DFT results

Task: estimate the CCSD(T)//ωB97X-D3(BJ) result for the gas-phase dissociative electron attachment e⁻ + imidazole → C3H3N2 (SMILES C1=CN=C[N]1) + H⁻ (remark: not checked against measurements).
Answer: thermodynamic threshold energy at 0 K 3.35 eV

Task: estimate the r2SCAN-D4//ωB97X-D3(BJ) result for electron ionization of gaseous LiBr with loss of a neutral bromine atom to leave Li⁺ + 2e⁻ (remark: not checked against measurements).
Answer: thermodynamic threshold energy at 0 K 9.57 eV